With r2SCAN on r2SCAN+rVV10 geometries, we obtain for a surface Ru atom (bonded to O and 9 Ru, and to N of the adsorbate; 1.1 Å below the adsorbate-free surface's top heavy atom; one of 2 alike) beside the adsorbed product of the step N2H4 → NHNH2* + H* (N2H4 dissociates at a bond to H) on Ru(0001) surface with a 1/4 ML p(2×2) oxygen adlayer in hcp hollow sites (adsorbate coverage of 0.99 per nm²) (remark: the product may have lower forms) a Bader atomic charge q(Ru) in the electronic ground state of 0.38 e and a QTAIM charge of Ru in the presence of the core hole, including the hole's charge of 0.06 e.